Relaxed structures from a DFT study of an As vacancy near the interface of HfO2 on In-terminated InAs(001)

They can include metastable forms and reference structures, such as a clean host or a free molecule. Learned potentials proposed many of the starting structures, and made any amorphous part.

A periodic cell (As39H2Hf42In48O95, charge +1), relaxed in r2SCAN:
226
Lattice="12.2171 0 0 0 12.2171 0 -0.5656 0.4822 28.2393" pbc="T T T"
O 0.868 0.725 0.049
In 12.039 2.766 0.237
In 5.914 3.255 0.215
In 8.647 6.905 0.399
In 9.313 11.897 0.447
In 2.885 0.147 0.689
In 2.779 6.558 0.783
As 10.687 7.986 1.622
As 1.233 4.638 1.706
As 7.365 4.945 1.708
As 7.367 10.795 1.782
As 10.387 1.614 1.852
As 4.556 8.062 1.888
As 4.59 1.666 1.951
As 1.412 10.696 2.071
In 2.915 3.251 3.242
In 8.88 3.348 3.204
In 11.947 6.246 3.197
In 8.992 9.264 3.237
In 12.06 0.138 3.332
In 5.918 6.389 3.409
In 5.957 12.271 3.462
In 3.029 9.321 3.619
As 1.398 1.699 4.812
As 7.41 1.796 4.824
As 10.49 4.716 4.794
As 4.357 4.799 4.843
As 1.306 7.714 4.832
As 10.48 10.806 4.839
As 7.497 7.876 4.928
As 4.635 10.79 5.193
In 9.284 0.517 6.064
In -0.115 3.254 6.324
In 9.004 6.253 6.326
In 2.874 0.143 6.366
In 5.9 3.315 6.394
In 2.848 6.291 6.408
In 12.032 9.266 6.372
In 6.349 9.41 6.856
As 10.578 1.743 7.929
As 4.29 1.792 7.877
As 7.39 4.848 7.909
As 4.43 7.82 7.894
As 10.441 7.801 7.892
As 1.345 10.816 7.874
As 1.263 4.826 7.951
In 8.601 9.296 9.134
In 8.946 3.298 9.32
In 2.855 9.27 9.411
In 11.962 12.232 9.411
In 2.736 3.268 9.48
In 5.796 6.282 9.514
In 11.939 6.354 9.514
In 5.574 0.401 9.643
As 7.472 1.71 10.816
As 10.422 10.583 10.777
As 1.21 1.635 10.896
As 4.242 4.798 11.036
As 10.385 4.791 10.967
As 1.31 7.841 11.039
As 7.373 7.783 11.007
As 4.376 10.758 10.992
In 8.926 12.18 12.178
In 5.955 3.302 12.343
In 11.888 3.177 12.396
In 2.763 12.344 12.394
In 8.886 6.287 12.587
In 5.976 9.329 12.639
In 2.744 6.333 12.67
In -0.14 9.355 12.68
As 4.465 1.647 13.669
As 10.179 1.651 13.708
As 1.212 4.57 14.024
As 7.726 10.775 13.983
As 7.331 4.684 14.128
As 10.538 7.645 14.16
As 4.272 7.95 14.177
As 1.429 11.024 14.206
In 5.987 12.342 15.121
In 3.075 3.158 15.243
In 11.78 0.428 15.315
In 8.508 2.698 15.501
In 11.495 5.531 15.513
In 5.58 6.09 15.49
In 9.442 9.36 15.816
In 3.212 9.712 15.948
O 11.059 10.789 16.05
O 10.054 4.117 16.12
O 3.897 4.908 16.056
O 5.114 10.81 16.222
O 6.675 1.697 16.431
O 2.719 1.696 16.609
O -0.152 1.997 16.776
H 8.133 9.32 16.935
O 9.421 1.681 17.184
O 1.562 9.259 17.308
O 10.861 8.358 17.546
O 5.611 6.332 17.64
O 11.773 5.367 17.681
O 8.423 6.541 17.652
Hf -0.263 10.129 17.746
Hf 10.698 3.218 17.828
O 4.125 9.042 17.812
Hf 1.445 1.691 18.024
Hf 3.856 5.296 18.07
Hf 5.669 10.362 18.18
Hf 5.834 1.821 18.273
O 4.687 3.364 18.293
O 0.776 11.94 18.282
O 2.269 3.919 18.546
Hf 10.227 6.715 18.504
O 7.522 11.395 18.527
O 4.903 12.29 18.488
O 10.109 10.886 18.618
O 2.283 6.542 18.691
Hf 9.073 0.49 18.806
Hf 7.067 6.804 18.997
O 6.894 8.881 19.015
O 9.741 4.595 19.148
Hf 2.576 8.674 19.087
O 0.101 3.086 19.198
O 7.55 2.034 19.263
Hf 0.758 5.16 19.438
O 10.023 2.123 19.643
O 2.59 1.291 19.677
O 0.457 9.612 19.676
Hf 8.626 9.959 19.732
O 2.892 10.597 19.745
O 9.018 7.781 19.861
O 4.355 5.12 20.044
O 11.752 6.869 19.965
O 7.229 5.076 20.078
Hf 3.462 3.223 20.23
O 4.333 7.913 20.183
O 5.327 10.461 20.24
Hf 8.462 3.503 20.325
O 5.043 1.904 20.416
Hf 1.218 11.498 20.411
Hf 4.231 12.134 20.456
O 11.723 12.522 20.569
O 8.991 11.851 20.75
O 2.133 4.915 20.986
Hf 11.533 2.375 21.104
O 1.837 7.859 21.113
O 10.219 9.536 21.243
Hf -0.061 8.415 21.273
O -0.297 4.542 21.385
Hf 3.46 6.511 21.416
O 6.877 7.305 21.476
Hf 5.612 8.907 21.493
O 7.669 9.767 21.696
O 1.229 2.526 21.82
O 2.643 12.17 21.828
O 5.801 12.357 21.896
O 9.723 3.233 21.992
O 6.973 3.29 22.028
O 8.881 5.853 22.041
Hf 8.875 7.956 22.015
Hf 10.567 11.511 22.087
O 0.4 10.454 22.17
O 3.725 2.925 22.273
Hf 6.903 5.309 22.335
O 4.998 5.613 22.515
Hf 5.506 1.972 22.592
O 11.194 1.165 22.712
O 10.858 7.445 22.653
Hf 10.563 5.098 22.81
O 4.224 8.063 22.774
Hf 1.417 4.468 22.884
Hf 7.153 11.417 23.148
Hf 2.317 1.459 23.218
O 5.586 10.113 23.226
O 2.732 5.882 23.318
O 9.036 12.262 23.415
O 0.09 5.642 23.833
Hf 9.839 1.951 23.979
O 8.605 8.062 23.976
O 4.081 1.065 24.093
O 6.697 1.069 24.083
O 11.104 3.515 24.129
O 10.844 10.627 24.053
O 1.887 3.164 24.324
O 6.867 5.351 24.349
O 1.025 0.43 24.358
Hf 4.528 6.149 24.431
Hf 0.73 10.594 24.375
Hf 4.267 9.26 24.55
O 9.836 5.743 24.684
O 0.39 8.591 24.705
O 2.75 10.586 24.71
Hf 10.596 7.834 24.81
O 8.392 3.032 24.888
O 7.76 10.542 24.953
O 5.762 7.82 25.061
O 3.194 7.655 25.261
O 4.145 4.544 25.429
O 10.638 0.954 25.53
Hf 11.598 4.818 25.715
Hf 7.477 8.594 25.712
Hf 9.612 11.205 25.657
Hf 7.01 1.827 25.945
Hf 8.263 4.882 25.883
O 9.705 9.139 26.046
O 5.061 10.445 26.042
Hf 3.923 12.255 25.984
Hf 1.359 7.381 26.112
O 1.388 5.35 26.192
Hf 0.339 1.006 26.294
Hf 2.546 3.673 26.294
O 11.537 6.827 26.258
O 0.24 11.113 26.331
O 2.432 1.438 26.523
O 8.22 0.487 26.647
O 0.28 3.13 26.574
O 8.104 6.768 26.611
O 5.283 1.27 26.686
O 6.921 3.644 26.976
O 10.045 4.343 26.97
H 2.92 6.727 27.435
O 6.941 8.921 27.658
O 10.108 11.184 27.677
O 1.029 8.465 27.759
O 3.516 11.488 27.848
O 3.387 4.036 28
In -0.364 10.049 28.195
In 5.191 10.119 28.203

A periodic cell (As39H2Hf42In48O95, charge +1), relaxed in r2SCAN:
226
Lattice="12.2171 0 0 0 12.2171 0 -0.5656 0.4822 28.2393" pbc="T T T"
O 0.832 0.753 0.039
In 12.011 2.778 0.231
In 5.9 3.327 0.228
In 8.621 6.925 0.412
In 9.282 11.912 0.445
In 2.864 0.175 0.672
In 2.755 6.551 0.778
As 10.647 8.011 1.648
As 1.191 4.657 1.709
As 10.338 1.648 1.843
As 7.33 5.008 1.759
As 7.348 10.795 1.783
As 4.565 1.712 1.926
As 4.523 8.066 1.884
As 1.34 10.738 2.022
In 2.895 3.288 3.237
In 8.845 3.378 3.222
In 11.898 6.256 3.206
In 12.008 0.172 3.321
In 8.955 9.28 3.281
In 5.936 0.09 3.414
In 5.904 6.48 3.484
In 2.906 9.312 3.532
As 1.321 1.769 4.784
As 7.385 1.8 4.819
As 10.408 4.79 4.83
As 1.262 7.71 4.841
As 4.35 4.821 4.85
As 10.465 10.825 4.857
As 4.427 10.876 5.019
As 7.409 8.043 5.062
In 9.25 0.526 6.08
In 2.819 0.259 6.336
In 12.045 3.306 6.322
In 5.829 3.266 6.402
In 2.84 6.309 6.412
In 8.881 6.307 6.373
In 12.063 9.33 6.38
In 6.015 9.713 6.814
As 4.373 1.666 7.92
As 10.592 1.727 7.93
As 7.4 4.758 7.91
As 10.523 7.75 7.879
As 4.421 7.835 7.905
As 1.428 10.799 7.878
As 1.331 4.76 7.951
In 5.944 11.967 8.997
In 8.933 3.195 9.38
In 5.85 6.258 9.437
In -0.146 12.251 9.363
In 2.844 3.19 9.464
In 12.016 6.251 9.52
In 2.882 9.236 9.51
In 9.272 8.923 9.814
As 7.36 1.482 10.594
As 1.269 1.633 10.905
As 4.468 10.785 10.923
As 10.387 4.747 10.969
As 4.304 4.787 10.998
As 10.68 10.724 11.035
As 7.364 7.697 11.092
As 1.312 7.789 11.082
In 5.971 3.142 12.191
In 8.864 12.234 12.17
In 2.858 12.317 12.343
In 11.914 3.152 12.393
In 5.948 9.362 12.634
In 8.902 6.181 12.665
In 2.795 6.284 12.667
In 0.004 9.315 12.838
As 4.5 1.623 13.677
As 10.192 1.645 13.706
As 1.237 4.541 14.022
As 7.758 10.745 13.968
As 7.28 4.571 14.065
As 10.56 7.613 14.184
As 4.296 7.925 14.178
As 1.531 11.061 14.238
In 6.031 12.318 15.119
In 3.1 3.135 15.238
In 11.796 0.416 15.31
In 8.523 2.692 15.497
In 11.525 5.508 15.518
In 5.598 6.048 15.47
In 9.464 9.336 15.836
In 3.237 9.707 15.953
O 11.088 10.771 16.034
O 10.06 4.116 16.122
O 3.904 4.893 16.051
O 5.152 10.793 16.223
O 6.688 1.677 16.436
O 2.732 1.685 16.613
O -0.144 1.993 16.77
H 8.133 9.331 16.929
O 9.43 1.677 17.181
O 1.566 9.25 17.312
O 10.863 8.36 17.55
O 5.622 6.318 17.625
O 8.428 6.546 17.645
O 11.781 5.363 17.683
Hf -0.249 10.129 17.747
Hf 10.703 3.214 17.827
O 4.129 9.043 17.816
Hf 1.452 1.69 18.021
Hf 3.862 5.293 18.062
Hf 5.677 10.361 18.183
Hf 5.836 1.813 18.268
O 4.693 3.361 18.288
O 0.78 11.939 18.282
O 2.273 3.916 18.54
Hf 10.229 6.712 18.504
O 7.524 11.395 18.53
O 4.9 12.285 18.488
O 10.111 10.887 18.605
O 2.289 6.539 18.691
Hf 9.074 0.49 18.802
Hf 7.069 6.805 18.988
O 6.899 8.88 19.015
O 9.741 4.596 19.142
Hf 2.576 8.673 19.089
O 0.105 3.084 19.197
O 7.551 2.034 19.259
Hf 0.763 5.158 19.437
O 10.023 2.125 19.641
O 2.59 1.291 19.679
O 0.457 9.615 19.68
Hf 8.633 9.959 19.73
O 2.891 10.596 19.75
O 9.021 7.777 19.861
O 4.358 5.119 20.037
O 11.754 6.869 19.964
O 7.231 5.081 20.075
Hf 3.469 3.223 20.223
O 4.336 7.912 20.182
O 5.329 10.461 20.244
Hf 8.459 3.505 20.319
O 5.046 1.902 20.415
Hf 1.218 11.501 20.415
Hf 4.231 12.133 20.456
O 11.724 12.526 20.571
O 8.996 11.852 20.742
O 2.136 4.91 20.983
Hf 11.53 2.377 21.104
O 1.836 7.859 21.111
O 10.219 9.538 21.238
Hf -0.063 8.415 21.272
O -0.3 4.544 21.383
Hf 3.46 6.509 21.411
O 6.876 7.309 21.48
Hf 5.611 8.908 21.496
O 7.668 9.774 21.698
O 1.221 2.527 21.824
O 2.643 12.171 21.831
O 5.796 12.36 21.901
O 9.716 3.239 21.988
O 6.97 3.294 22.026
O 8.878 5.86 22.043
Hf 8.871 7.962 22.016
Hf 10.562 11.516 22.086
O 0.396 10.459 22.172
O 3.722 2.925 22.269
Hf 6.902 5.313 22.334
O 4.995 5.611 22.51
Hf 5.503 1.977 22.592
O 11.178 1.172 22.711
O 10.855 7.452 22.654
Hf 10.559 5.103 22.809
O 4.222 8.061 22.775
Hf 1.415 4.471 22.88
Hf 2.315 1.464 23.217
O 5.579 10.114 23.228
Hf 7.143 11.421 23.156
O 2.729 5.885 23.312
O 9.025 12.265 23.41
O 0.086 5.643 23.828
Hf 9.814 1.962 23.969
O 8.599 8.074 23.978
O 10.831 10.63 24.049
O 4.076 1.069 24.097
O 6.694 1.082 24.086
O 11.085 3.522 24.13
O 1.884 3.169 24.324
O 6.858 5.366 24.349
O 1.019 0.441 24.358
Hf 4.525 6.156 24.425
Hf 0.717 10.605 24.374
Hf 4.256 9.265 24.549
O 9.828 5.755 24.682
O 0.382 8.602 24.702
O 2.736 10.59 24.711
Hf 10.588 7.847 24.809
O 8.378 3.049 24.892
O 7.748 10.551 24.961
O 5.754 7.829 25.065
O 3.185 7.66 25.258
O 4.14 4.549 25.421
O 10.619 0.968 25.521
Hf 11.59 4.83 25.71
Hf 7.468 8.601 25.717
Hf 9.599 11.219 25.654
Hf 8.256 4.897 25.886
Hf 6.99 1.849 25.95
O 9.701 9.151 26.049
O 5.041 10.451 26.044
Hf 3.907 12.26 25.987
Hf 1.349 7.395 26.112
O 1.38 5.363 26.183
Hf 0.318 1.026 26.286
Hf 2.538 3.688 26.293
O 11.529 6.837 26.254
O 0.211 11.13 26.324
O 2.417 1.449 26.538
O 8.203 0.509 26.643
O 0.272 3.147 26.568
O 8.095 6.78 26.622
O 5.27 1.27 26.684
O 6.905 3.67 26.988
O 10.035 4.355 26.968
H 2.899 6.749 27.428
O 6.921 8.934 27.658
O 10.075 11.199 27.674
O 1.005 8.477 27.759
O 3.498 11.498 27.854
O 3.373 4.095 27.993
In -0.402 10.053 28.177
In 5.166 10.124 28.206

A periodic cell (As39H2Hf42In48O95, charge +3), relaxed in r2SCAN:
226
Lattice="12.2171 0 0 0 12.2171 0 -0.5656 0.4822 28.2393" pbc="T T T"
O 0.821 0.71 0.047
In 11.967 2.748 0.221
In 5.874 3.253 0.151
In 8.602 6.903 0.412
In 9.271 11.89 0.438
In 2.845 0.165 0.649
In 2.725 6.526 0.764
As 10.642 7.99 1.644
As 1.159 4.629 1.697
As 7.349 4.889 1.692
As 7.335 10.777 1.788
As 10.323 1.61 1.866
As 4.542 1.684 1.921
As 4.499 8.052 1.86
As 1.22 10.764 2.03
In 2.834 3.229 3.219
In 11.889 6.23 3.204
In 8.826 3.299 3.278
In 5.862 6.322 3.319
In 9.032 9.347 3.281
In 6 0.142 3.414
In 11.861 0.121 3.465
In 2.863 9.332 3.459
As 1.306 1.699 4.804
As 10.419 4.743 4.823
As 4.277 4.812 4.795
As 1.23 7.742 4.809
As 7.507 7.785 4.838
As 7.426 1.736 4.919
As 4.387 10.925 4.946
As 10.227 10.918 5.068
In 5.655 9.032 6.153
In 11.956 3.17 6.33
In 5.795 3.266 6.315
In 11.968 9.349 6.327
In 2.793 0.229 6.424
In 2.731 6.228 6.394
In 8.922 6.207 6.425
In 8.544 12.325 6.757
As 10.449 1.633 7.877
As 4.365 1.73 7.899
As 1.252 4.692 7.931
As 7.377 4.703 7.901
As 4.313 7.718 7.939
As 10.531 7.733 7.876
As 1.342 10.794 7.875
In 6.239 12.32 8.944
In 9.042 3.247 9.414
In -0.185 12.332 9.369
In 2.858 3.228 9.475
In 5.909 6.228 9.46
In -0.147 6.289 9.518
In 2.908 9.354 9.497
In 9.331 8.939 9.828
As 7.427 1.684 10.731
As 4.627 10.91 10.738
As 1.29 1.662 10.898
As 4.294 4.841 11.007
As 10.442 4.822 10.989
As 7.379 7.735 11.07
As 1.362 7.857 11.055
As 10.696 10.77 11.052
In 8.871 12.264 12.219
In 5.984 3.27 12.294
In 2.946 12.326 12.281
In 11.95 3.183 12.413
In 5.942 9.427 12.571
In 8.918 6.237 12.676
In 2.802 6.344 12.69
In 0.036 9.364 12.839
As 4.507 1.669 13.668
As 10.226 1.678 13.713
As 1.263 4.585 14.027
As 7.728 10.764 13.959
As 7.323 4.656 14.121
As 10.603 7.647 14.168
As 4.322 7.986 14.152
As 1.585 11.098 14.195
In 6.025 12.356 15.136
In 11.825 0.441 15.326
In 3.12 3.171 15.267
In 8.542 2.707 15.519
In 11.539 5.527 15.532
In 5.612 6.12 15.501
In 9.548 9.293 15.917
In 3.255 9.737 15.965
O 11.143 10.783 16.024
O 10.077 4.132 16.123
O 3.93 4.934 16.05
O 5.157 10.823 16.223
O 6.707 1.708 16.431
O 2.757 1.704 16.617
O -0.114 2.016 16.77
H 8.108 9.39 16.848
O 9.461 1.685 17.177
O 1.59 9.271 17.306
O 10.873 8.372 17.538
O 5.632 6.355 17.638
O 8.444 6.569 17.641
O 11.799 5.371 17.684
Hf 10.727 3.228 17.836
O 4.15 9.055 17.813
Hf -0.21 10.163 17.76
Hf 1.478 1.711 18.032
Hf 3.879 5.313 18.076
Hf 5.699 10.376 18.187
Hf 5.854 1.834 18.278
O 4.711 3.382 18.288
O 0.798 11.955 18.279
O 2.293 3.93 18.544
Hf 10.242 6.712 18.513
O 7.544 11.41 18.526
O 4.923 12.303 18.489
O 10.124 10.886 18.591
O 2.302 6.552 18.696
Hf 9.096 0.5 18.802
Hf 7.09 6.822 18.998
O 6.929 8.898 19.001
O 9.759 4.613 19.141
Hf 2.6 8.684 19.096
O 0.126 3.095 19.201
O 7.575 2.047 19.254
Hf 0.783 5.17 19.447
O 10.043 2.14 19.637
O 2.613 1.308 19.685
O 0.478 9.62 19.681
Hf 8.649 9.972 19.736
O 2.906 10.612 19.745
O 9.035 7.78 19.865
O 4.374 5.136 20.046
O 11.769 6.879 19.962
O 7.245 5.088 20.074
Hf 3.489 3.237 20.232
O 4.343 7.925 20.188
O 5.344 10.467 20.241
Hf 8.476 3.516 20.321
O 5.07 1.918 20.413
Hf 1.236 11.504 20.433
Hf 4.249 12.144 20.454
O 11.741 12.53 20.566
O 9.016 11.86 20.736
O 2.152 4.914 20.994
Hf 11.547 2.379 21.108
O 1.847 7.864 21.119
O 10.232 9.542 21.237
Hf -0.052 8.417 21.275
O -0.286 4.552 21.386
Hf 3.47 6.52 21.426
O 6.883 7.315 21.471
Hf 5.619 8.917 21.503
O 7.679 9.78 21.703
O 1.233 2.532 21.834
O 2.66 12.175 21.835
O 5.807 12.365 21.9
O 9.731 3.239 21.99
O 6.986 3.3 22.025
O 8.885 5.861 22.047
Hf 8.881 7.964 22.018
Hf 10.574 11.518 22.088
O 0.411 10.463 22.174
O 3.737 2.918 22.276
Hf 6.907 5.319 22.329
O 5.001 5.614 22.524
Hf 5.522 1.982 22.591
O 11.193 1.17 22.712
O 10.862 7.45 22.652
Hf 10.569 5.105 22.81
O 4.229 8.068 22.782
Hf 1.423 4.474 22.891
Hf 2.327 1.463 23.222
O 5.582 10.12 23.232
Hf 7.15 11.418 23.157
O 2.739 5.883 23.331
O 9.033 12.265 23.408
O 0.091 5.645 23.839
Hf 9.824 1.963 23.962
O 8.606 8.066 23.982
O 10.84 10.626 24.044
O 4.082 1.069 24.116
O 6.696 1.074 24.088
O 11.099 3.519 24.132
O 1.894 3.167 24.334
O 1.028 0.437 24.365
O 6.861 5.365 24.35
Hf 4.536 6.151 24.443
Hf 0.727 10.598 24.37
Hf 4.261 9.266 24.553
O 9.832 5.745 24.687
O 0.389 8.595 24.7
O 2.741 10.589 24.721
Hf 10.596 7.838 24.809
O 8.384 3.04 24.891
O 7.757 10.543 24.961
O 5.762 7.832 25.07
O 3.197 7.659 25.27
O 10.618 0.963 25.521
O 4.145 4.56 25.472
Hf 9.607 11.213 25.645
Hf 11.588 4.82 25.718
Hf 7.48 8.594 25.718
Hf 6.998 1.837 25.943
Hf 8.253 4.892 25.873
O 5.05 10.467 26.047
Hf 3.917 12.27 25.991
Hf 1.353 7.384 26.099
O 9.718 9.145 26.052
O 1.376 5.351 26.192
Hf 0.314 1.012 26.276
Hf 2.528 3.68 26.3
O 11.531 6.829 26.256
O 0.201 11.119 26.32
O 8.204 0.498 26.647
O 2.415 1.437 26.558
O 0.266 3.128 26.585
O 8.1 6.773 26.626
O 5.269 1.294 26.71
O 6.906 3.659 26.966
O 10.035 4.337 26.978
H 2.901 6.725 27.432
O 6.916 8.923 27.668
O 10.065 11.18 27.676
O 1.003 8.464 27.752
O 3.487 11.481 27.863
O 3.33 4.051 28.033
In -0.423 10.021 28.141
In 5.161 10.111 28.188

A periodic cell (As39H2Hf42In48O95, net moment 1 μB), relaxed in r2SCAN:
226
Lattice="12.2171 0 0 0 12.2171 0 -0.5656 0.4822 28.2393" pbc="T T T"
O 0.841 0.753 0.038
In 12.018 2.777 0.238
In 5.9 3.326 0.238
In 8.616 6.92 0.418
In 9.28 11.917 0.448
In 2.859 0.16 0.693
In 2.754 6.542 0.779
As 1.19 4.653 1.717
As 10.641 8.007 1.652
As 10.343 1.647 1.849
As 7.333 4.998 1.767
As 7.344 10.8 1.781
As 4.561 1.712 1.926
As 4.521 8.056 1.885
As 1.318 10.727 2.021
In 8.846 3.368 3.247
In 11.894 6.253 3.219
In 12.005 0.168 3.342
In 2.892 3.281 3.253
In 8.946 9.282 3.289
In 5.936 0.096 3.421
In 5.904 6.468 3.494
In 2.883 9.296 3.525
As 1.321 1.765 4.8
As 7.393 1.781 4.845
As 10.406 4.789 4.843
As 4.351 4.808 4.862
As 1.26 7.697 4.851
As 10.467 10.813 4.865
As 4.393 10.88 4.984
As 7.405 8.029 5.06
In 9.255 0.496 6.124
In 12.045 3.304 6.341
In 2.823 0.254 6.361
In 5.836 3.26 6.426
In 2.826 6.283 6.428
In 8.918 6.338 6.404
In 12.032 9.284 6.409
In 5.952 9.683 6.779
As 4.414 1.629 7.941
As 10.6 1.725 7.949
As 7.4 4.78 7.912
As 4.405 7.808 7.913
As 10.451 7.827 7.948
As 1.405 10.799 7.876
As 1.305 4.77 7.976
In 6.026 11.882 9.001
In 8.922 3.202 9.377
In -0.159 12.238 9.407
In 2.861 3.187 9.452
In 5.872 6.286 9.48
In 11.965 6.31 9.522
In 2.875 9.245 9.496
In 8.903 9.395 9.481
As 7.372 1.475 10.604
As 1.284 1.64 10.902
As 4.48 10.773 10.92
As 4.315 4.779 10.995
As 10.388 4.75 10.963
As 7.427 7.762 11.032
As 10.67 10.663 11.003
As 1.319 7.791 11.078
In 8.948 12.249 12.136
In 6.002 3.158 12.191
In 2.876 12.323 12.335
In 11.926 3.165 12.384
In 8.916 6.242 12.613
In 5.952 9.301 12.599
In 2.806 6.285 12.654
In -0.002 9.332 12.806
As 4.507 1.642 13.667
As 10.212 1.661 13.718
As 7.735 10.785 13.908
As 1.231 4.564 14.024
As 7.313 4.602 14.052
As 10.558 7.643 14.182
As 4.299 7.921 14.187
As 1.551 11.056 14.231
In 6.026 12.333 15.113
In 3.089 3.14 15.225
In 11.83 0.42 15.296
In 8.525 2.709 15.489
In 11.511 5.535 15.517
In 5.607 6.039 15.462
In 9.392 9.455 15.697
In 3.244 9.72 15.945
O 11.077 10.79 16.028
O 10.062 4.127 16.128
O 3.911 4.886 16.054
O 5.174 10.798 16.224
O 6.687 1.683 16.441
O 2.734 1.693 16.611
O -0.143 1.998 16.773
H 8.219 9.332 16.957
O 9.425 1.69 17.183
O 1.569 9.257 17.31
O 5.624 6.319 17.627
O 10.902 8.35 17.582
O 11.783 5.364 17.689
O 8.431 6.538 17.653
Hf -0.27 10.108 17.73
Hf 10.706 3.218 17.824
O 4.131 9.052 17.814
Hf 1.453 1.689 18.02
Hf 3.865 5.295 18.058
Hf 5.681 10.365 18.18
Hf 5.838 1.815 18.267
O 4.697 3.364 18.298
O 0.786 11.944 18.288
O 2.276 3.921 18.541
Hf 10.235 6.72 18.504
O 7.528 11.399 18.528
O 4.901 12.288 18.49
O 10.119 10.897 18.61
O 2.291 6.543 18.69
Hf 9.078 0.496 18.798
Hf 7.07 6.805 18.986
O 6.904 8.882 19.006
O 9.744 4.591 19.149
Hf 2.574 8.68 19.079
O 0.107 3.085 19.201
O 7.551 2.034 19.264
Hf 0.764 5.159 19.434
O 10.026 2.123 19.644
O 2.596 1.298 19.678
O 0.459 9.618 19.675
Hf 8.639 9.961 19.72
O 2.896 10.596 19.753
O 9.021 7.781 19.864
O 4.359 5.125 20.038
O 11.756 6.863 19.976
O 7.232 5.082 20.079
Hf 3.471 3.227 20.222
O 4.339 7.917 20.181
O 5.334 10.465 20.246
Hf 8.462 3.506 20.318
O 5.047 1.903 20.421
Hf 1.215 11.502 20.398
Hf 4.231 12.134 20.457
O 11.724 12.529 20.576
O 8.996 11.853 20.742
O 2.137 4.912 20.983
Hf 11.53 2.38 21.105
O 1.838 7.864 21.11
O 10.22 9.542 21.236
Hf -0.061 8.418 21.267
O -0.298 4.543 21.388
Hf 3.459 6.515 21.406
O 6.876 7.312 21.48
Hf 5.611 8.911 21.495
O 7.669 9.776 21.696
O 1.222 2.529 21.824
O 2.64 12.175 21.826
O 5.796 12.36 21.903
O 9.715 3.242 21.991
O 6.968 3.297 22.03
O 8.878 5.864 22.045
Hf 8.872 7.967 22.015
Hf 10.563 11.519 22.083
O 0.394 10.46 22.172
O 3.722 2.929 22.27
Hf 6.902 5.316 22.332
O 4.995 5.617 22.508
Hf 5.502 1.979 22.591
O 11.177 1.176 22.714
O 10.855 7.457 22.655
Hf 10.559 5.107 22.809
O 4.221 8.066 22.774
Hf 1.416 4.473 22.879
Hf 2.313 1.463 23.214
O 5.58 10.116 23.23
Hf 7.144 11.422 23.152
O 2.728 5.89 23.31
O 9.025 12.268 23.41
O 0.085 5.644 23.829
Hf 9.814 1.964 23.971
O 8.598 8.077 23.978
O 10.829 10.631 24.048
O 4.075 1.068 24.095
O 6.694 1.084 24.085
O 11.082 3.525 24.132
O 1.881 3.171 24.321
O 6.858 5.368 24.348
O 1.018 0.44 24.356
Hf 4.523 6.158 24.422
Hf 0.714 10.606 24.369
Hf 4.255 9.267 24.55
O 9.827 5.758 24.682
O 0.381 8.603 24.703
O 2.734 10.59 24.709
Hf 10.587 7.849 24.808
O 8.376 3.051 24.891
O 7.747 10.553 24.962
O 5.754 7.83 25.065
O 3.184 7.662 25.257
O 4.137 4.547 25.411
O 10.62 0.97 25.521
Hf 11.588 4.83 25.712
Hf 7.467 8.603 25.72
Hf 9.599 11.223 25.654
Hf 6.988 1.851 25.949
Hf 8.254 4.898 25.887
O 9.702 9.153 26.049
O 5.037 10.451 26.047
Hf 3.904 12.261 25.988
Hf 1.348 7.394 26.112
O 1.378 5.362 26.182
Hf 0.321 1.024 26.287
Hf 2.538 3.687 26.291
O 11.528 6.838 26.253
O 0.205 11.13 26.321
O 2.417 1.454 26.527
O 8.204 0.515 26.642
O 0.268 3.147 26.568
O 8.093 6.781 26.623
O 5.269 1.267 26.682
O 6.902 3.671 26.985
O 10.032 4.357 26.967
H 2.893 6.75 27.424
O 6.917 8.931 27.659
O 10.069 11.202 27.672
O 1.003 8.475 27.757
O 3.49 11.498 27.852
O 3.379 4.103 27.984
In -0.415 10.045 28.176
In 5.161 10.121 28.212
